Computed values

Task: estimate the DFT (PBE) result for substitutional Au on the Hg site in tetragonal ordered Mg0.5Hg0.5S (#115) (1-in-8 replacement).
Answer: ΔE_sub 1.41 eV

Task: estimate the DFT (r2SCAN) result for substitutional As on the Si site in trigonal TaSi2 (#153) (1-in-18 replacement).
Answer: ΔE_sub 0.59 eV

Task: estimate the SevenNet-0 (machine-learned potential) result for substitutional Sn on the Ge site in tetragonal MoGeSi (#107) (1-in-9 replacement).
Answer: ΔE_sub 1.02 eV

Q: What does DFT (r2SCAN) give for substitutional P on the N site (next to 3 Mo and 3 Nb) in trigonal NbMo3C2N2 (#156) (+1.2% biaxial strain in the (0001) plane, 1/8 doping)?
A: The ΔE_sub is 1.72 eV.

Task: estimate the DFT (PBE) result for substitutional Zn on the Cu site in rhombohedral InCu3O2 (#166) (1-in-12 replacement) (remark: doubtful: it includes the strain energy of another functional's geometry).
Answer: ΔE_sub -0.11 eV

Task: estimate the DFT (r2SCAN) result for substitutional Li on the Zn site in orthorhombic Ag6ZnSi (#25) (1-in-4 replacement).
Answer: ΔE_sub -0.93 eV

Q: What does DFT (PBE) give for substitutional Hg on the Al site (site 1 of 2) in triclinic InGaAlAs3 (#1) (1-in-4 replacement)?
A: The ΔE_sub is 1.62 eV.

Q: What does r2SCAN+rVV10 give for substitutional N on the O site (site 1 of 4) in monoclinic ordered YTa0.5Nb0.5O4 (#5) (1-in-16 replacement) (remark: doubtful: it includes the strain energy of another functional's geometry)?
A: The ΔE_sub is 5.38 eV.

Q: What does SevenNet-l3i5 (machine-learned potential) give for substitutional As on the Ge site (next to 4 Si) in trigonal SnSi2Ge3 (#156) (1-in-12 replacement)?
A: The ΔE_sub is 0.30 eV.

Task: estimate the DFT-LDA result for substitutional Zn on the Ga site (site 2 of 4) in monoclinic CdGa4As4Se (#8) (1-in-12 replacement) (remark: doubtful: it includes the strain energy of another functional's geometry).
Answer: ΔE_sub 0.72 eV

Task: estimate the DFT (PBE) result for substitutional Br on the Se site in trigonal ordered Cd0.5Zn0.5S0.5Se0.5 (#156) (1-in-9 replacement) (remark: doubtful: it includes the strain energy of another functional's geometry).
Answer: ΔE_sub 0.53 eV

Task: estimate the SevenNet-l3i5+D3(BJ) (machine-learned potential) result for substitutional Sb on the Sn site in monoclinic SnSi5C6 (#8) (1-in-4 replacement).
Answer: ΔE_sub 0.24 eV

Task: estimate the DFT (PBE) result for substitutional Zn on the Co site in cubic ordered Ta0.5Nb0.5Co2 (#216) (1-in-16 replacement).
Answer: ΔE_sub 0.29 eV

Q: What does MACE-MPA-0+D3(BJ) (machine-learned potential) give for substitutional C on the N site (next to 3 Sc and 3 Y) in trigonal YScAlN3 (#156) (1-in-12 replacement)?
A: The ΔE_sub is 3.96 eV.

Q: What does MACE-MPA-0 (machine-learned potential) give for substitutional P on the As site in trigonal SrMn2As2 (#164) (1-in-12 replacement) (remark: not the ground state)?
A: The ΔE_sub is -0.39 eV.

Task: estimate the r2SCAN+SOC result for substitutional Se on the As site in rhombohedral InAlAsBi (#160) (1-in-7 replacement) (remark: doubtful: it includes the strain energy of another functional's geometry).
Answer: ΔE_sub 0.17 eV

Task: estimate the PBEsol+D3(BJ) result for substitutional Sb on the Mg site (next to 3 S and 1 Se) in rhombohedral ordered MgS0.5Se0.5 (#160) (1-in-14 replacement) (remark: doubtful: it includes the strain energy of another functional's geometry).
Answer: ΔE_sub 3.93 eV

Q: What does DFT (r2SCAN) give for substitutional Se on the N site in trigonal Ti3CN2 (#164) (1-in-8 replacement) (remark: doubtful: it includes the strain energy of another functional's geometry)?
A: The ΔE_sub is 4.74 eV.

Task: estimate the MS2 result for substitutional S on the I site in rhombohedral CsICl2 (#166) (1-in-8 replacement) (remark: doubtful: it includes the strain energy of another functional's geometry).
Answer: ΔE_sub 2.02 eV

Task: estimate the SevenNet-0 (machine-learned potential) result for substitutional In on the Si site in trigonal Zr3Cu4Si2 (#157) (1-in-6 replacement).
Answer: ΔE_sub 2.03 eV

Task: estimate the DFT (PBE) result for Fe substituting for Cu in CuCr2Se4 (I41/amd) (1 in 4).
Answer: ΔE_sub 0.57 eV

Q: What does DFT-LDA give for S substituting for I in CsBa2PI2 (P-6m2) (1 in 8)?
A: The ΔE_sub is 1.16 eV.

Task: estimate the DFT-LDA result for Sb substituting for Si in β-Si3N4 (P63/m) (1 in 12) (remark: doubtful: it includes the strain energy of another functional's geometry).
Answer: ΔE_sub 7.47 eV

Q: What does DFT (PBEsol) give for substitutional vanadium on the W site (site 1 of 2) in rhombohedral Zr2W2C3 (#160) (1-in-8 replacement)?
A: The ΔE_sub is -0.48 eV.